Relaxed structures from a DFT study of these cases:
- an N vacancy with added 2 F near the interface of Si2N2O on Si(001)
- an N vacancy near the interface of Si2N2O on Si(001)

They can include metastable forms and reference structures, such as a clean host or a free molecule. Learned potentials proposed many of the starting structures, and made any amorphous part.

A periodic cell (F2H8N49O25Si161, charge +1), relaxed in r2SCAN:
245
Lattice="11.5491 0 0 0 11.5491 0 -0.0578 0.2343 28.0609" pbc="T T T"
O 7.376 7.457 0.108
N 11.323 0.228 0.188
N 3.513 3.327 0.358
Si 9.511 3.91 0.723
Si 6.543 11.494 0.712
Si 1.385 0.335 0.893
Si 5.109 3.694 0.931
Si 5.911 7.604 0.869
Si 1.383 7.756 0.9
Si 9.701 0.093 1
Si 10.494 7.799 0.982
Si 2.087 4.017 1.137
Si 1.911 9.803 2.02
Si 5.829 1.816 2.13
Si 9.638 5.867 2.077
Si 5.969 9.627 2.093
Si 5.6 5.697 2.2
Si 9.765 9.66 2.245
Si 9.532 2.062 2.255
Si 1.683 2.085 2.412
Si 1.936 5.974 2.362
Si 7.661 5.805 3.446
Si 3.904 9.748 3.363
Si 3.815 1.917 3.489
Si 7.639 1.993 3.604
Si 11.487 5.771 3.591
Si 7.794 9.604 3.561
Si 0.107 9.741 3.598
Si 11.369 2.039 3.737
Si 3.834 5.924 3.69
Si 3.839 3.88 4.87
Si 7.685 3.939 4.903
Si 7.692 7.695 4.907
Si -0.003 7.763 4.899
Si 3.87 7.895 4.904
Si 3.833 11.582 4.869
Si 7.706 11.569 4.898
Si 11.52 0.066 4.995
Si 11.485 3.944 5.041
Si 5.75 3.938 6.245
Si 5.76 11.596 6.234
Si 1.931 0.062 6.277
Si 1.932 3.893 6.266
Si 9.556 3.934 6.333
Si 9.62 7.746 6.278
Si 1.929 7.782 6.258
Si 5.771 7.797 6.283
Si 9.588 11.585 6.316
Si 1.923 1.985 7.631
Si 5.761 1.994 7.579
Si 9.588 1.985 7.644
Si 1.938 5.83 7.599
Si 5.737 5.847 7.628
Si 1.901 9.693 7.64
Si 5.764 9.715 7.646
Si 9.606 5.845 7.674
Si 9.587 9.667 7.666
Si -0.016 1.989 8.976
Si 3.85 2.011 8.964
Si 7.655 1.988 8.974
Si 0.018 5.803 8.981
Si 3.817 5.82 8.998
Si 7.667 5.848 8.996
Si -0.014 9.683 9.007
Si 3.831 9.706 9.002
Si 7.665 9.709 9.024
Si 3.838 0.119 10.339
Si 7.662 3.9 10.336
Si 0.006 7.726 10.324
Si 3.818 7.753 10.323
Si 7.663 7.769 10.348
Si -0.018 11.633 10.345
Si 7.67 0.101 10.37
Si -0.001 3.886 10.374
Si 3.809 3.895 10.378
Si 5.739 0.121 11.728
Si 1.916 0.163 11.698
Si 5.746 3.911 11.71
Si 9.587 3.866 11.692
Si 5.726 7.71 11.677
Si 9.62 7.742 11.651
Si 1.915 7.756 11.702
Si 9.611 11.637 11.704
Si 1.899 3.874 11.794
Si 5.724 9.667 12.942
Si 1.899 9.759 12.949
Si 9.529 5.811 12.985
Si 9.649 9.677 12.987
Si 5.777 2.043 13.141
Si 9.648 1.972 13.123
Si 1.916 5.844 13.092
Si 5.735 5.807 13.089
Si 1.889 1.971 13.254
Si 7.658 9.541 14.214
Si 11.439 5.873 14.29
Si 3.78 9.674 14.307
Si 0.041 9.832 14.347
Si 7.665 5.755 14.435
Si 7.734 1.962 14.485
Si 3.844 5.792 14.497
Si 3.88 2.076 14.59
Si 11.471 2.019 14.656
Si 11.396 7.869 15.511
Si 7.597 11.4 15.566
Si 4.316 11.519 15.608
Si 7.57 7.719 15.709
Si 3.743 7.803 15.717
Si -0.023 4.131 15.833
Si 7.836 3.89 15.889
Si 11.306 11.539 15.994
Si 3.829 3.989 16.078
F 2.32 1.423 16.861
Si 1.695 7.516 16.854
Si 9.515 8.187 16.89
Si 5.88 10.589 17
Si 5.629 8.102 17.054
Si 5.92 3.628 17.196
Si 9.265 11.132 17.179
Si 9.738 4.417 17.334
Si 1.781 4.539 17.321
Si 1.282 0.506 17.755
F 1.331 8.774 17.86
N 1.652 6.181 17.962
N 9.068 9.579 18.017
O 9.252 0.996 18.053
N 6.109 2.134 18.208
H 10.031 3.335 18.301
O 5.316 7.205 18.41
Si 9.793 6.595 18.485
N 2.32 10.909 18.476
O 1.429 3.613 18.605
N 6.308 4.638 18.603
Si 6.181 0.474 18.771
N 8.281 7.147 19.125
Si 5.474 5.903 19.393
Si 8.826 1.47 19.541
Si 1.394 2.23 19.456
Si 6.579 3.203 19.492
Si 8.322 8.847 19.491
Si 1.163 6.636 19.632
N 11.07 7.133 19.595
Si 1.748 9.696 19.677
N 4.934 11.198 19.666
Si 3.334 11.71 19.69
N 3.116 1.888 19.753
N 7.5 0.461 19.92
N 4.051 5.054 19.864
H 7.916 6.66 19.938
N 8.163 3.008 20.022
O 6.842 9.367 19.953
O 0.141 9.761 19.953
N 2.172 8.044 20.222
O 10.091 1.228 20.512
Si 3.939 3.275 20.467
O 5.517 2.94 20.711
Si 10.924 8.496 20.68
N 1.343 5.42 20.776
O 6.206 6.407 20.809
Si 5.554 9.994 20.805
N 2.589 10.681 20.83
N 9.299 8.865 20.911
N 0.661 2.609 21.003
Si 3.03 5.429 21.174
N 4.757 8.583 21.436
Si 7.475 0.326 21.643
Si 10.742 2.154 21.692
Si 8.309 3.267 21.742
N 2.993 3.806 21.751
Si 1.282 4.001 21.776
Si 3.094 8.147 21.767
O 9.903 3.56 21.891
H 7.459 4.38 22.147
Si 5.916 7.419 22.09
N 6.02 11.11 22.056
O 0.017 8.258 22.163
N 3.127 6.56 22.424
N 8.713 10.983 22.365
N 7.995 1.758 22.54
Si 8.719 9.296 22.469
Si 2.446 10.767 22.474
N 7.217 8.43 22.692
O 1.05 11.405 22.925
N 2.608 9.188 23.035
O 3.616 11.65 23.071
Si 5.183 0.283 23.337
N 10.72 1.453 23.274
N 5.182 2 23.4
H 6.039 2.532 23.422
N 0.82 4.329 23.433
Si 9.117 0.713 23.455
N 5.402 6.39 23.466
H 6.881 8.687 23.624
Si 11.118 8.088 23.729
Si 0.792 1.101 23.928
N 2.174 2.143 23.945
Si 3.788 5.972 23.947
O 7.948 6.043 23.855
N 10.533 6.512 23.91
N 9.748 9.132 23.912
Si 3.866 2.579 24.282
N 3.511 4.304 24.363
Si 11.319 5.129 24.438
Si 1.903 3.697 24.641
Si 6.535 5.963 24.619
Si 2.221 9.314 24.687
Si 9.215 5.95 24.808
N 0.869 8.213 24.866
N 5.542 11.337 24.919
N 8.525 11.562 24.938
N 9.882 4.362 25.017
H 1.809 10.659 24.977
O 6.551 4.467 25.238
H 5.301 10.404 25.231
Si 9.22 10.031 25.291
N 3.201 6.775 25.37
O 0.581 0.73 25.492
O 6.449 7.118 25.771
O 3.49 9.276 25.773
N 0.643 5.552 25.895
Si 1.509 6.978 25.878
N 4.119 2.065 25.956
Si 5.429 0.99 26.123
O 8.095 9.185 26.119
N 6.869 1.969 26.182
O 8.929 6.684 26.229
N 9.79 1.742 26.342
N 1.658 3.279 26.316
O 10.429 10.489 26.29
Si 8.255 0.982 26.396
Si 9.768 3.44 26.448
Si 10.976 0.48 26.564
Si 6.887 3.637 26.618
Si 7.716 7.699 26.609
Si 3.575 7.901 26.649
Si 2.942 2.441 27.134
Si 0.803 4.428 27.259
N 8.383 3.905 27.372
N 2.015 7.64 27.392
O 5.41 11.714 27.534
O 5.792 4.251 27.595
H 10.034 8.17 27.631
N 10.802 3.969 27.702
O 4.735 7.956 27.734
O 2.388 1.03 27.778
N 8.137 0.283 28.026

A periodic cell (F2H8N49O25Si161, charge +1), relaxed in r2SCAN:
245
Lattice="11.5491 0 0 0 11.5491 0 -0.0578 0.2343 28.0609" pbc="T T T"
O 7.381 7.489 0.107
N 11.322 0.229 0.18
N 3.505 3.328 0.37
Si 9.494 3.917 0.719
Si 6.546 11.482 0.691
Si 1.376 0.33 0.906
Si 5.107 3.701 0.921
Si 5.917 7.63 0.875
Si 1.36 7.769 0.912
Si 9.699 0.099 0.994
Si 10.474 7.815 0.991
Si 2.079 4.023 1.148
Si 1.892 9.809 2.041
Si 5.816 1.814 2.108
Si 9.617 5.877 2.073
Si 5.965 9.644 2.105
Si 9.52 2.07 2.249
Si 5.59 5.711 2.185
Si 9.753 9.677 2.255
Si 1.664 2.09 2.417
Si 1.916 5.984 2.366
Si 7.642 5.821 3.443
Si 3.892 9.767 3.368
Si 3.802 1.926 3.479
Si 7.62 2 3.591
Si 11.464 5.784 3.593
Si 7.784 9.627 3.572
Si 0.086 9.756 3.615
Si 11.349 2.053 3.742
Si 3.823 5.939 3.68
Si 7.687 0.042 4.905
Si 3.816 0.054 4.874
Si 3.82 3.893 4.858
Si 7.66 3.949 4.892
Si 7.67 7.713 4.904
Si 11.518 7.775 4.908
Si 3.85 7.91 4.897
Si 11.496 0.085 5.007
Si 11.458 3.959 5.045
Si 5.742 0.075 6.242
Si 5.727 3.955 6.237
Si 1.911 0.085 6.283
Si 9.561 0.057 6.328
Si 1.913 3.911 6.258
Si 9.523 3.951 6.333
Si 1.909 7.801 6.254
Si 5.748 7.824 6.275
Si 9.588 7.763 6.284
Si 1.901 2.012 7.635
Si 5.739 2.025 7.59
Si 1.916 5.848 7.593
Si 5.705 5.871 7.608
Si 1.876 9.712 7.639
Si 5.738 9.737 7.645
Si 9.555 2.008 7.655
Si 9.56 5.861 7.676
Si 9.552 9.685 7.673
Si 3.826 2.041 8.972
Si 7.627 2.021 8.999
Si 11.505 2.017 8.975
Si -0.015 5.826 8.959
Si 3.799 5.847 8.989
Si 7.61 5.875 8.996
Si 3.805 9.733 9
Si 7.628 9.732 9.036
Si 11.506 9.705 9.002
Si 3.809 0.144 10.342
Si 11.499 0.109 10.337
Si 11.523 7.74 10.308
Si 3.798 7.778 10.315
Si 7.619 0.123 10.385
Si 3.79 3.932 10.378
Si 7.606 3.946 10.358
Si 11.509 3.925 10.362
Si 7.609 7.788 10.357
Si 9.586 7.765 11.63
Si 9.575 0.122 11.691
Si 1.881 0.189 11.689
Si 9.549 3.953 11.686
Si 5.681 7.745 11.708
Si 1.889 7.783 11.674
Si 5.69 0.129 11.757
Si 1.867 3.927 11.763
Si 5.696 3.899 11.76
Si 1.868 9.77 12.927
Si 9.526 5.887 13.035
Si 5.65 9.688 13
Si 9.6 9.689 12.952
Si 9.545 2.047 13.058
Si 5.721 5.822 13.098
Si 1.901 5.887 13.08
Si 1.847 2.036 13.203
Si 5.678 2.025 13.213
Si 7.634 9.565 14.206
Si 3.704 9.709 14.346
Si -0.01 9.928 14.28
Si 11.474 6.019 14.35
Si 7.681 1.964 14.49
Si 11.394 2.185 14.498
Si 3.815 5.756 14.493
Si 7.641 5.792 14.464
Si 3.752 1.98 14.652
Si 11.436 8.05 15.619
Si 7.58 11.4 15.581
Si 3.778 7.78 15.698
Si 7.56 7.765 15.728
Si 11.28 0.219 15.777
Si 11.488 4.205 15.799
Si 7.783 3.899 15.885
Si 3.728 11.473 15.902
Si 3.789 3.94 16.073
Si 1.77 7.363 16.812
Si 9.512 8.237 16.91
Si 5.778 10.71 16.902
Si 5.624 8.177 17.091
Si 9.31 11.191 17.123
Si 1.637 11.516 17.094
Si 5.882 3.653 17.232
Si 1.755 4.44 17.295
Si 9.695 4.438 17.299
F 1.017 10.004 17.33
O 9.266 1.047 18.002
N 1.649 6.102 18.003
N 9.1 9.64 18.007
N 6.088 2.188 18.268
H 10.058 3.371 18.253
O 5.304 7.257 18.447
O 1.393 3.392 18.495
Si 9.766 6.59 18.461
F 2.826 9.344 18.5
N 1.894 0.649 18.649
N 6.299 4.687 18.619
Si 6.157 0.493 18.743
N 8.279 7.204 19.098
Si 5.494 5.961 19.435
Si 8.852 1.472 19.5
Si 1.703 2.17 19.497
Si 6.649 3.263 19.509
Si 8.334 8.905 19.462
N 11.047 7 19.631
N 4.871 11.21 19.631
Si 3.326 0.328 19.722
Si 1.123 6.47 19.697
Si 1.874 9.37 19.81
O 0.266 9.531 19.823
N 7.505 0.482 19.883
H 7.893 6.732 19.913
O 6.843 9.394 19.948
N 3.369 2.036 19.978
N 8.249 3.03 19.976
N 4.106 5.117 20.016
O 10.138 1.176 20.442
N 2.159 7.793 20.407
Si 4.129 3.391 20.683
Si 10.929 8.407 20.658
N 2.564 10.639 20.693
O 5.721 3.103 20.848
N 1.35 5.25 20.807
O 6.29 6.448 20.825
Si 5.531 10.001 20.777
N 9.333 8.89 20.878
N 0.823 2.448 21.003
Si 3.008 5.447 21.277
N 4.76 8.563 21.46
Si 7.497 0.341 21.604
Si 10.839 2.058 21.619
Si 8.436 3.275 21.698
O 10.051 3.494 21.797
Si 1.369 3.857 21.84
N 3.084 3.849 21.907
Si 3.127 8.073 21.887
N 6.037 11.128 22.01
H 7.696 4.448 22.139
Si 5.957 7.426 22.113
O 0.013 8.243 22.153
N 8.725 10.989 22.339
Si 8.75 9.307 22.448
Si 2.453 10.771 22.363
N 8.044 1.776 22.497
N 3.067 6.53 22.574
N 7.249 8.443 22.7
O 3.63 11.719 22.827
O 1.082 11.399 22.885
N 2.629 9.233 23.026
N 10.756 1.413 23.233
Si 5.168 0.311 23.266
Si 9.139 0.718 23.425
N 5.19 2.024 23.409
H 6.063 2.531 23.472
N 0.826 4.246 23.46
N 5.412 6.379 23.479
H 6.934 8.709 23.635
Si 11.135 8.08 23.726
Si 0.817 1.078 23.916
O 7.969 6.062 23.871
N 10.562 6.501 23.914
N 9.773 9.138 23.895
N 2.203 2.119 23.975
Si 3.81 5.945 24.037
Si 3.882 2.582 24.323
Si 11.337 5.103 24.428
N 3.516 4.292 24.475
Si 6.555 5.95 24.626
Si 1.903 3.669 24.703
Si 2.219 9.349 24.683
Si 9.239 5.954 24.819
N 0.9 8.207 24.849
N 5.458 11.336 24.851
N 8.528 11.564 24.91
N 9.89 4.36 25.015
H 1.808 10.69 24.973
O 6.567 4.444 25.218
H 5.293 10.384 25.151
Si 9.223 10.032 25.272
N 3.235 6.776 25.435
O 0.575 0.709 25.476
O 6.46 7.084 25.796
O 3.477 9.292 25.77
N 0.691 5.525 25.876
Si 1.531 6.975 25.886
N 4.124 2.045 25.988
Si 5.423 0.955 26.101
O 8.087 9.178 26.078
N 6.861 1.944 26.163
O 8.954 6.694 26.238
N 9.793 1.741 26.326
O 10.419 10.487 26.285
Si 8.259 0.975 26.378
N 1.634 3.226 26.359
Si 9.765 3.438 26.446
Si 10.976 0.477 26.557
Si 6.878 3.613 26.605
Si 7.726 7.699 26.61
Si 3.567 7.935 26.678
Si 2.944 2.418 27.166
Si 0.801 4.416 27.271
N 8.372 3.89 27.362
N 1.997 7.669 27.402
O 5.442 11.643 27.489
O 5.777 4.235 27.572
H 10.018 8.205 27.641
N 10.788 3.988 27.699
O 4.736 8.015 27.749
O 2.408 1.001 27.809
N 8.144 0.28 28.011

A periodic cell (F2H8N49O25Si161, charge +1), relaxed in r2SCAN:
245
Lattice="11.5491 0 0 0 11.5491 0 -0.0578 0.2343 28.0609" pbc="T T T"
O 7.394 7.461 0.115
N 11.316 0.233 0.182
N 3.497 3.364 0.362
Si 9.493 3.889 0.698
Si 6.535 11.461 0.669
Si 1.376 0.352 0.899
Si 5.107 3.704 0.909
Si 5.925 7.619 0.871
Si 1.378 7.792 0.891
Si 9.695 0.09 1
Si 10.488 7.809 0.979
Si 2.064 4.042 1.139
Si 1.898 9.825 2.033
Si 5.801 1.804 2.086
Si 9.627 5.862 2.052
Si 5.968 9.634 2.1
Si 9.514 2.06 2.249
Si 5.597 5.704 2.181
Si 9.758 9.665 2.252
Si 1.66 2.105 2.412
Si 1.92 6.002 2.352
Si 7.653 5.811 3.432
Si 3.896 9.762 3.367
Si 3.797 1.921 3.473
Si 7.608 1.987 3.579
Si 11.47 5.783 3.581
Si 7.788 9.618 3.569
Si 0.093 9.756 3.61
Si 11.348 2.052 3.74
Si 3.825 5.93 3.672
Si 3.82 0.05 4.873
Si 3.821 3.887 4.854
Si 7.661 3.938 4.883
Si 7.676 7.701 4.899
Si 11.525 7.771 4.902
Si 3.855 7.899 4.894
Si 7.689 11.583 4.903
Si 11.501 0.083 5.005
Si 11.463 3.96 5.04
Si 5.746 0.066 6.244
Si 5.73 3.945 6.232
Si 1.915 0.078 6.285
Si 9.566 0.053 6.327
Si 1.916 3.904 6.259
Si 9.527 3.945 6.329
Si 1.914 7.79 6.254
Si 5.754 7.808 6.274
Si 9.596 7.756 6.28
Si 1.907 2.005 7.638
Si 5.746 2.019 7.591
Si 1.921 5.838 7.6
Si 5.71 5.855 7.61
Si 1.884 9.701 7.64
Si 5.743 9.723 7.642
Si 9.564 2.003 7.656
Si 9.568 5.855 7.677
Si 9.562 9.677 7.669
Si 3.833 2.033 8.975
Si 7.636 2.015 9.002
Si 11.512 2.01 8.982
Si -0.009 5.815 8.971
Si 3.807 5.83 8.997
Si 7.619 5.862 8.997
Si 3.813 9.719 9.004
Si 7.637 9.717 9.029
Si 11.514 9.693 9.005
Si 3.819 0.134 10.342
Si 11.509 0.098 10.341
Si -0.019 7.732 10.321
Si 3.808 7.762 10.322
Si 7.626 0.108 10.375
Si 3.798 3.918 10.394
Si 7.63 3.939 10.37
Si 11.521 3.913 10.38
Si 7.609 7.775 10.354
Si 9.579 7.733 11.63
Si 9.576 0.1 11.684
Si 1.894 0.182 11.693
Si 9.57 3.927 11.719
Si 1.903 7.761 11.687
Si 5.689 7.752 11.721
Si 5.704 0.128 11.755
Si 1.876 3.905 11.792
Si 5.717 3.905 11.76
Si 9.567 9.661 12.932
Si 1.893 9.759 12.923
Si 5.638 9.702 13.019
Si 9.565 2 13.082
Si 5.737 5.827 13.105
Si 1.915 5.871 13.108
Si 9.547 5.87 13.063
Si 1.867 2.006 13.234
Si 5.721 2.029 13.2
Si 7.621 9.58 14.224
Si -0.024 9.825 14.214
Si 11.493 5.964 14.397
Si 3.695 9.74 14.391
Si 7.702 1.957 14.515
Si 11.397 2.068 14.545
Si 3.843 5.781 14.511
Si 7.652 5.779 14.479
Si 3.824 2.013 14.638
Si 11.436 8.031 15.636
Si 7.577 11.401 15.631
Si 3.77 7.807 15.724
Si 7.546 7.766 15.717
Si 11.506 4.128 15.827
Si 11.262 11.531 15.776
Si 7.81 3.894 15.918
Si 3.788 11.519 15.941
Si 3.826 3.975 16.078
F 1.806 2.037 16.566
Si 1.762 7.382 16.84
Si 9.493 8.228 16.894
Si 1.648 0.472 16.964
Si 5.781 10.703 16.966
Si 5.632 8.191 17.093
Si 5.899 3.642 17.248
Si 9.305 11.149 17.171
Si 1.77 4.424 17.33
Si 9.737 4.43 17.332
O 9.31 1.017 18.043
N 1.589 6.089 17.953
N 9.103 9.598 18.044
F 1.735 9.746 18.181
N 6.099 2.167 18.302
H 10.05 3.372 18.317
Si 9.825 6.616 18.448
O 5.35 7.279 18.445
O 1.472 3.456 18.62
N 6.294 4.681 18.634
N 1.191 0.676 18.665
Si 6.168 0.482 18.81
N 8.312 7.142 19.101
Si 5.466 5.967 19.418
Si 1.218 10.677 19.407
Si 8.865 1.487 19.524
Si 6.614 3.266 19.543
N 11.127 7.243 19.521
Si 8.358 8.83 19.492
Si 1.599 2.147 19.554
Si 1.143 6.56 19.649
N 4.958 11.214 19.818
N 7.543 0.468 19.918
N 3.307 2.029 19.941
N 4.032 5.166 19.914
H 7.941 6.642 19.904
O 6.882 9.364 19.94
N 8.21 3.023 20.032
O -0.023 9.916 20.031
N 2.402 7.511 20.33
Si 3.667 0.469 20.473
O 10.132 1.221 20.501
Si 4.03 3.524 20.598
N 2.379 10.886 20.586
Si 10.937 8.52 20.672
O 5.607 3.119 20.826
N 1.172 5.301 20.773
O 6.262 6.426 20.827
N 9.298 8.785 20.939
Si 5.649 9.939 20.855
N 0.802 2.467 21.076
Si 2.866 5.69 21.128
N 4.801 8.574 21.489
Si 7.581 0.314 21.631
Si 10.823 2.103 21.689
Si 8.407 3.261 21.747
Si 1.334 3.958 21.8
N 3.019 3.994 21.816
Si 3.131 8.082 21.769
O 10.012 3.522 21.867
Si 5.953 7.397 22.126
O 0.078 8.302 22.135
N 6.15 11.077 22.102
H 7.609 4.392 22.199
O 3.712 0.261 22.28
Si 2.355 10.773 22.258
N 8.818 10.964 22.348
N 8.062 1.746 22.543
Si 8.755 9.274 22.485
N 3.051 6.582 22.593
N 7.23 8.453 22.718
N 2.687 9.305 22.934
O 1.099 11.41 22.957
Si 5.184 0.337 23.203
N 10.767 1.424 23.29
N 5.192 2.028 23.388
H 6.059 2.546 23.363
Si 9.164 0.692 23.466
N 0.829 4.245 23.473
N 5.417 6.364 23.482
H 6.835 8.807 23.592
Si 11.174 8.076 23.7
O 7.972 6.056 23.865
N 10.582 6.502 23.887
N 9.792 9.103 23.918
Si 0.831 1.104 23.964
N 2.26 2.081 23.97
Si 3.8 5.948 23.998
Si 3.924 2.609 24.34
N 3.536 4.285 24.426
Si 11.352 5.114 24.445
Si 1.934 3.652 24.649
Si 6.557 5.925 24.623
Si 2.283 9.344 24.614
Si 9.253 5.959 24.798
N 0.969 8.209 24.786
N 5.178 11.352 24.793
N 8.494 11.511 24.917
N 9.898 4.362 25.005
H 1.915 10.687 24.972
H 5.019 10.395 25.09
O 6.571 4.407 25.193
Si 9.229 9.994 25.287
O 0.611 0.706 25.515
N 3.244 6.71 25.459
O 3.565 9.218 25.667
O 6.467 7.037 25.815
N 0.633 5.59 25.917
Si 1.548 6.989 25.88
N 4.146 2.097 26.008
Si 5.382 0.944 26.085
N 6.846 1.899 26.132
O 8.09 9.151 26.096
O 8.97 6.681 26.229
N 9.784 1.714 26.286
N 1.644 3.274 26.317
O 10.431 10.48 26.278
Si 8.251 0.944 26.375
Si 9.764 3.418 26.419
Si 10.977 0.469 26.562
Si 6.871 3.577 26.582
Si 7.733 7.667 26.616
Si 3.6 7.905 26.651
Si 2.938 2.466 27.158
N 8.367 3.848 27.34
Si 0.786 4.436 27.253
N 2.017 7.725 27.377
O 5.455 11.584 27.436
O 5.783 4.21 27.556
H 10.024 8.207 27.632
N 10.788 3.944 27.681
O 4.754 8.018 27.736
O 2.398 1.045 27.794
N 8.141 0.271 28.011

A periodic cell (F2H8N49O25Si161, charge +1), relaxed in r2SCAN:
245
Lattice="11.5491 0 0 0 11.5491 0 -0.0578 0.2343 28.0609" pbc="T T T"
O 7.351 7.479 0.121
N 11.366 0.219 0.169
N 3.548 3.273 0.327
Si 6.557 11.477 0.688
Si 9.527 3.917 0.753
Si 1.428 0.293 0.888
Si 5.128 3.684 0.929
Si 5.873 7.631 0.86
Si 1.397 7.73 0.889
Si 9.74 0.091 1.005
Si 10.507 7.798 0.987
Si 2.134 3.976 1.142
Si 1.928 9.773 2.03
Si 5.85 1.803 2.113
Si 9.644 5.875 2.093
Si 5.971 9.637 2.1
Si 5.588 5.707 2.186
Si 9.566 2.057 2.264
Si 9.787 9.661 2.255
Si 1.715 2.049 2.41
Si 1.953 5.949 2.354
Si 7.656 5.815 3.444
Si 3.917 9.751 3.381
Si 3.843 1.911 3.493
Si 7.659 1.984 3.599
Si 11.503 5.766 3.597
Si 7.806 9.611 3.563
Si 0.125 9.735 3.614
Si 11.403 2.035 3.746
Si 3.842 5.921 3.697
Si 3.858 3.877 4.876
Si 7.691 3.939 4.897
Si 7.701 7.703 4.913
Si 0.016 7.759 4.916
Si 3.886 7.891 4.915
Si 3.853 11.586 4.888
Si 7.722 11.572 4.912
Si -0.007 0.065 5.012
Si 11.504 3.943 5.053
Si 1.952 0.069 6.3
Si 5.779 0.053 6.26
Si 1.955 3.897 6.277
Si 5.766 3.935 6.257
Si 9.563 3.939 6.337
Si 1.951 7.786 6.276
Si 5.785 7.797 6.299
Si 9.63 7.752 6.29
Si 9.605 11.591 6.332
Si 5.78 2.004 7.611
Si 1.968 5.831 7.616
Si 5.756 5.843 7.643
Si 1.946 1.998 7.651
Si 9.6 1.994 7.662
Si 9.612 5.851 7.687
Si 1.926 9.696 7.661
Si 5.774 9.714 7.665
Si 9.601 9.675 7.688
Si 0.002 2.007 8.987
Si 3.866 2.023 8.999
Si 7.676 2.002 9.013
Si 0.037 5.811 8.979
Si 3.845 5.823 9.026
Si 7.675 5.854 9.027
Si 0.01 9.692 9.023
Si 3.848 9.714 9.036
Si 7.67 9.717 9.046
Si 0.034 7.725 10.332
Si 0.01 0.103 10.352
Si 3.85 0.132 10.378
Si 7.657 0.106 10.401
Si 0.022 3.908 10.385
Si 3.838 3.908 10.422
Si 7.691 3.915 10.39
Si 3.845 7.755 10.357
Si 7.661 7.781 10.376
Si 9.641 7.731 11.642
Si 1.927 0.183 11.736
Si 9.639 3.879 11.74
Si 1.936 7.76 11.726
Si 5.737 7.768 11.74
Si 9.626 11.62 11.682
Si 5.733 0.159 11.793
Si 1.907 3.895 11.819
Si 5.773 3.916 11.769
Si 9.579 5.842 13.037
Si 5.676 9.724 13.037
Si 9.673 9.656 12.956
Si 1.906 9.759 12.966
Si 9.655 1.934 13.107
Si 5.784 5.836 13.113
Si 1.937 5.857 13.14
Si 5.755 2.08 13.247
Si 1.895 2.015 13.288
Si 7.699 9.588 14.175
Si 0.037 9.821 14.34
Si 11.48 5.9 14.394
Si 3.723 9.844 14.4
Si 7.779 1.95 14.503
Si 7.71 5.766 14.478
Si 3.891 5.864 14.512
Si 11.456 1.879 14.64
Si 3.841 2.132 14.698
Si 7.749 11.396 15.584
Si 11.44 3.985 15.745
Si 7.626 7.783 15.663
Si 3.799 7.886 15.698
Si 11.462 7.937 15.655
Si 7.951 3.872 15.912
Si 3.811 11.668 15.924
Si 4.009 4.145 16.15
Si 0.003 11.434 16.073
F 1.406 3.945 16.351
Si 5.878 10.798 16.814
Si 1.819 7.485 16.904
Si 9.525 8.202 16.932
Si 5.716 8.309 16.973
Si 6.032 3.672 17.199
Si 9.412 11.131 17.215
Si 9.823 4.355 17.387
Si 1.936 0.337 17.512
O 9.222 1.014 18.043
N 1.729 6.266 18.099
F 1.842 9.188 18.128
N 9.088 9.566 18.072
Si 2.922 4.95 18.235
N 6.027 2.198 18.278
N 1.003 1.41 18.392
H 10.097 3.308 18.395
O 5.501 7.42 18.356
Si 9.749 6.534 18.462
N 6.265 4.718 18.629
Si 6.146 0.475 18.717
O 2.15 3.716 18.905
N 8.26 7.101 19.139
Si 5.532 6.108 19.318
Si 8.781 1.509 19.513
Si 6.485 3.286 19.534
Si 8.297 8.811 19.487
Si 3.28 11.622 19.489
Si 1.663 2.326 19.592
N 3.912 5.593 19.586
N 4.891 11.08 19.565
Si 1.074 6.56 19.725
N 10.986 7.004 19.655
Si 1.563 9.381 19.766
N 7.459 0.476 19.896
O -0.011 9.599 19.931
N 8.09 3.036 20.025
H 7.968 6.629 19.99
O 6.835 9.331 19.976
N 3.178 1.626 20.253
N 2.042 7.897 20.369
O 10.029 1.271 20.517
N 2.431 10.557 20.564
Si 10.792 8.359 20.727
Si 5.509 9.952 20.722
O 5.51 3.127 20.824
N 1.372 5.366 20.825
O 6.174 6.426 20.823
N 0.695 2.647 21.04
N 9.201 8.782 20.964
Si 3.102 5.405 21.074
Si 4.066 2.588 21.323
N 4.705 8.569 21.43
Si 7.447 0.319 21.598
Si 10.741 2.189 21.65
Si 8.274 3.27 21.736
N 3.075 3.853 21.749
Si 1.328 4.001 21.83
Si 3.066 8.068 21.79
O 9.869 3.568 21.889
N 5.971 11.102 21.966
Si 5.877 7.421 22.11
H 7.459 4.39 22.192
O 11.483 8.193 22.188
Si 2.305 10.71 22.252
N 3.167 6.489 22.406
N 8.654 10.973 22.372
N 7.905 1.756 22.539
Si 8.652 9.285 22.501
N 7.151 8.434 22.759
O 0.987 11.452 22.768
N 2.482 9.176 22.941
O 3.506 11.552 22.873
N 4.823 2.032 22.991
H 5.73 2.51 23.049
Si 5.046 0.231 23.164
N 10.661 1.464 23.245
Si 9.059 0.727 23.437
N 0.801 4.335 23.442
N 5.403 6.356 23.475
H 6.855 8.594 23.723
Si 11.074 8.078 23.761
Si 0.724 1.09 23.859
N 2.087 2.17 23.921
Si 3.789 5.944 23.942
O 7.949 6.056 23.886
N 9.713 9.134 23.93
N 10.507 6.511 23.975
Si 3.721 2.572 24.279
N 3.471 4.288 24.415
Si 11.291 5.116 24.431
Si 6.531 5.954 24.634
Si 2.168 9.329 24.619
Si 1.829 3.755 24.723
N 5.56 11.487 24.729
H 6.357 10.862 24.772
Si 9.195 5.942 24.861
N 0.855 8.187 24.859
H 1.718 10.666 24.852
N 9.873 4.359 25.048
N 8.489 11.567 24.951
O 6.561 4.454 25.241
N 3.222 6.794 25.34
Si 9.201 10.036 25.307
O 0.553 0.683 25.422
O 3.415 9.312 25.715
N 0.767 5.442 25.831
O 6.433 7.108 25.786
N 4.12 1.993 25.871
Si 1.538 6.949 25.851
Si 5.469 0.985 26.076
O 8.056 9.191 26.113
N 6.887 1.979 26.191
N 9.816 1.741 26.345
O 8.908 6.684 26.275
O 10.41 10.488 26.298
Si 8.28 0.997 26.422
N 1.643 3.176 26.355
Si 9.78 3.437 26.476
Si 10.996 0.47 26.553
Si 6.906 3.645 26.631
Si 7.689 7.705 26.628
Si 3.565 7.952 26.608
Si 2.966 2.375 27.129
Si 0.834 4.376 27.287
N 8.396 3.894 27.397
N 2.018 7.619 27.368
O 5.488 11.65 27.44
O 5.8 4.264 27.588
H 10.036 8.18 27.638
N 10.814 3.996 27.712
O 4.724 8.037 27.698
O 2.457 0.951 27.769
N 8.165 0.286 28.033
